First-principles data

With DFT (r2SCAN), we obtain for olivine-type Ca2SiSe4 a ρ_calc of 3.54 g cm⁻³, an energy above the convex hull of competing phases of 1 meV per atom and a cohesive energy of 4.26 eV atom⁻¹. Calculations on MnMo2B2 (201) (P4/mbm) with RPBE yield an E_ads(H) from RPBE of -0.67 eV, an E_ads(Cl) from RPBE of -1.61 eV and a DFT-RPBE ΔΔE_ads(H − Cl) of 0.94 eV. Calculations on ZnPo (F-43m) with DFT (r2SCAN) yield a surface energy of the most stable (001) termination of 0.322 J/m2. Calculations on Pt4Co (I4/mmm) with DFT (r2SCAN) (remark: the magnetic order is undecided) yield a largest atom-resolved magnetic moment of 2.27 μB, a magnetization of 0.54 T, a Fermi-level spin polarization magnitude of 39 % and an E(lowest non-FM order) − E(FM) of 6 meV per magnetic atom. With hybrid DFT (HSE06), we obtain for AgHgS (C2/m) a calculated band gap E_g of 1.7 eV. With DFT (r2SCAN), we obtain for Y2Zr2N3 (R-3m) a V/N of 15 Å³ per atom. With DFT (r2SCAN), we obtain for Ca2ZnO3 (Cmc21) a formation energy from the elements of -2.6 eV atom⁻¹. Calculations on Y12Ni6Bi (Im-3) with DFT (r2SCAN) (remark: the magnetic order is undecided) yield a magnetization M of 0.1 μ_B/atom. With r2SCAN+rVV10, we obtain for the (111) surface of CaTm2Te4 (P2/m) an E_surf of 0.5 J/m2. With DFT (r2SCAN), we obtain for Sc7PdB24O48 (P1) a ρ_calc of 2.66 g cm⁻³, an energy above the convex hull of competing phases of 53 meV per atom and a cohesive energy of 6.72 eV atom⁻¹. With DFT (LDA), we obtain for Ti2Si (001) (I4/mcm) an electron work function of 4.7 eV. With DFT (r2SCAN), we obtain for InRh3Ho2 (R-3m) a current spin polarisation (positive for majority spin) of 0.00 %, an ω_p,min over all directions of 3.21 eV, a maximum plasma frequency over all directions of 4.90 eV, a product of bulk resistivity and electron mean free path of 15.9 10⁻¹⁶ Ω m², a ρλ along the best axis of 10.8 10⁻¹⁶ Ω m² and a resistivity–mean free path product along the least favorable axis of 20.9 10⁻¹⁶ Ω m². With a fit to the RPA's screening (on r2SCAN's bands), we obtain for CdMgTe2 (P-4m2) an inverse range of the dielectric screening of 1.11 Å⁻¹. Calculations on CdMg2Se3 (Cmc2_1) with r2SCAN+rVV10 yield a ρ_calc of 4.11 g cm⁻³, an energy above the convex hull of competing phases of 14 meV per atom and a cohesive energy of 3.39 eV atom⁻¹. Calculations on PdCuCsS5 (P2_1/m) with r2SCAN+rVV10 yield a smallest principal effective mass of holes of 0.64 m_e, a hole effective mass in the heaviest direction of 6.58 m_e, a hole density-of-states effective mass of 2.75 m_e, an energy separation between the highest and second-highest valence bands at the VBM k-point of 0.14 eV, a minimum energy spacing between the highest and second-highest valence bands near the band edge of 0.00 eV and an abs(E_v↑ − E_v↓) of 0.00 eV. With r2SCAN+rVV10, we obtain for TcIn32As7P24 (P1) a formation energy from the elements of -0.3 eV atom⁻¹. Calculations on Cd2Sb2O7 (Fd-3m) with r2SCAN+rVV10 yield a V/N of 12 Å³ per atom. With r2SCAN+U, we obtain for ScMoO2 (C2/c) an elastic shear modulus of 64 GPa and a Young modulus of 167 GPa. With DFT (r2SCAN), we obtain for Y3Te2 (Pnma) a calculated band gap E_g of 0.0 eV. With DFT (r2SCAN), we obtain for Y3Hf4N8 (C2/m) a bulk modulus B of 202 GPa. Calculations on Tb2PbTe4 (P2/m) with hybrid DFT (HSE06) (remark: 4f levels left out) yield a calculated lowest direct bandgap of 1.65 eV and a calculated band-gap energy (incl. SOC) of 1.35 eV. Experimentally, Tb2PbTe4 (phase not stated) has a band gap of 0.49 eV. Calculations on Mg2BN2Br (C2/c) with r2SCAN+rVV10 yield a STH level depth of 0.91 eV and an energy gain upon hole self-trapping of 0.292 eV. With hybrid DFT (HSE06), we obtain for Zr4Zn2N (Fd-3m) a calculated band gap E_g of 0.0 eV. Calculations on Zr3InN2 (10-10) (P6_3/mmc) with DFT (r2SCAN) yield a r2SCAN E_ads(H2, molecular) of -0.23 eV.